Computed values

FeCoNiCuSr2N4 (#2)
functional: r2SCAN meta-GGA
calculated band gap: 0.15 eV

Ba3SrTa2Mo2O12 (Pn-3m)
functional: HSE06 hybrid DFT
calculated band gap: 1.35 eV

PbNdMgOsO6 (P21)
functional: HSE06 hybrid DFT
remark: 4f levels left out
calculated band gap: 2.19 eV

SiOI2 (#33)
functional: HSE06 hybrid DFT
calculated band gap: 4.65 eV

half-Heusler OsHfTe
functional: r2SCAN+rVV10
calculated band gap: 0.00 eV

TaMgO (#164)
functional: r2SCAN meta-GGA
calculated band gap: 0.00 eV

Mo2ZnO7 (#15)
functional: HSE06 hybrid DFT
calculated band gap: 3.74 eV

Y2Rh3AuCd2 (P-4m2)
functional: r2SCAN+rVV10
calculated band gap: 0.00 eV

CrBF6 (#111)
functional: r2SCAN+U
calculated band gap: 2.23 eV

Ti2ON2 (#73)
functional: r2SCANh
calculated band gap: 1.73 eV

Ba5TeS4 (#166)
functional: HSE06 hybrid DFT
calculated band gap: 1.99 eV

V3P2O8 (#64)
functional: r2SCAN+U
calculated band gap: 2.67 eV

CaIrO3-type NiNaF3
functional: HSE06 hybrid DFT
calculated band gap: 6.30 eV

Hf3P4 (#164)
functional: r2SCAN+rVV10
calculated band gap: 0.00 eV

CoRuO2(BO3) (P-1)
functional: r2SCAN+U
calculated band gap: 0.47 eV

Rb3LiB4F16 (#6)
functional: HSE06 hybrid DFT
calculated band gap: 9.74 eV

Bi2O3 (#40)
functional: G0W0 with spin-orbit coupling
calculated band gap: 4.12 eV
measured: Bi2O3 (α, monoclinic, P21/c): band gap 2.85 eV

YFeScCrN4 (C2/m)
functional: r2SCAN meta-GGA
calculated band gap: 0.56 eV

CoZnCa3O6 (#63)
functional: r2SCAN+U
calculated band gap: 0.95 eV

Cs2SiP2 (#72)
functional: HSE06 hybrid DFT
calculated band gap: 2.01 eV

Rb3K11Se3P4O16 (#1)
functional: r2SCAN meta-GGA
calculated band gap: 1.43 eV

Li5SiP3 (#14)
functional: HSE06 hybrid DFT
calculated band gap: 2.04 eV

V2CrFeLiCsO9 (#11)
functional: HSE06 hybrid DFT
calculated band gap: 3.12 eV

Ga3ZnCo3 (#26)
functional: r2SCAN meta-GGA
calculated band gap: 0.00 eV

Be3SiB2 (I-42d)
functional: HSE06 hybrid DFT
calculated band gap: 0.48 eV

FeO (#40)
functional: r2SCAN+U
calculated band gap: 0.82 eV

BeZnMgS3 (#9)
functional: r2SCAN+rVV10
calculated band gap: 3.59 eV

AuNiTe (#12)
functional: r2SCAN meta-GGA
calculated band gap: 0.00 eV

LiOsO3 (R-3)
functional: r2SCAN meta-GGA
calculated band gap: 1.25 eV

Ag2CdGeO4 (P4/nbm)
functional: r2SCAN meta-GGA
calculated band gap: 0.28 eV

Co4Mn3Ge (#139)
functional: r2SCAN meta-GGA
calculated band gap: 0.00 eV

Ga2Fe3 (#166)
functional: r2SCAN meta-GGA
calculated band gap: 0.00 eV